First-principles data

Q: What does DFT-r2SCAN give for Ag2Au4BaSrZn4 (C2/m) (P = 3 GPa)?
A: The DOS within ~0.4 eV of E_F is 0.339 states/eV per atom.

Q: What does TPSS give for PtS3SeTa (Pm)?
A: The DOS within ~0.4 eV of E_F is 0.390 states/eV per atom.

Task: estimate the rMS-RPBEl result for Pb5S5SnTe (P3m1) ((11-20) biaxial strain, ε_∥ = -3%, ε_⊥ = 0).
Answer: DOS within ~0.4 eV of E_F 0.086 states/eV per atom

Task: estimate the optB88-vdW result for MoWIrCu (F222).
Answer: DOS within ~0.4 eV of E_F 0.964 states/eV per atom

Task: estimate the AM05 result for Sc6SiSn2Te3 (C2/m) (P = 1.5 GPa).
Answer: DOS within ~0.4 eV of E_F 0.341 states/eV per atom

Q: What does r²SCAN+SOC give for B8Ta3Zn (P6/mmm)?
A: The DOS within ~0.4 eV of E_F is 0.233 states/eV per atom.

Task: estimate the DFT-HSE06 result for HfV10Zr (C2/m).
Answer: DOS within ~0.4 eV of E_F 1.117 states/eV per atom

Task: estimate the BEEF-vdW result for Au2In8NiPd (I4/mmm).
Answer: DOS within ~0.4 eV of E_F 0.429 states/eV per atom

Q: What does DFT (LDA) give for PtRhV2 (P4/mmm)?
A: The DOS within ~0.4 eV of E_F is 0.924 states/eV per atom.

Q: What does DFT-PBEsol give for TaMo4 (I4/mmm) (remark: doubtful: it relaxed to a cell whose proportions differ from the given one's by over 8%)?
A: The DOS within ~0.4 eV of E_F is 0.504 states/eV per atom.

Q: What does DFT (LDA) give for C16 RhZr2?
A: The DOS within ~0.4 eV of E_F is 1.255 states/eV per atom.

Q: What does r²SCAN+D3(BJ)-ATM give for NTiZr2 (Immm)?
A: The DOS within ~0.4 eV of E_F is 0.672 states/eV per atom.

Q: What does r²SCAN+rVV10+SOC give for HfPt4Se9Te (P3m1)?
A: The DOS within ~0.4 eV of E_F is 0.217 states/eV per atom.

Q: What does optB88-vdW give for AgInZr (Cmcm)?
A: The DOS within ~0.4 eV of E_F is 0.702 states/eV per atom.

Task: estimate the DFT-HSE06 result for InTi4 (Immm).
Answer: DOS within ~0.4 eV of E_F 0.626 states/eV per atom

Task: estimate the AM05 result for Sn3Ge11 (R3m).
Answer: DOS within ~0.4 eV of E_F 0.064 states/eV per atom